formula & symmetry & functional & formation energy per atom [eV/atom] \\
\hline
CrPt2Cd intermetallic & #123 & PBEsol & -0.3 \\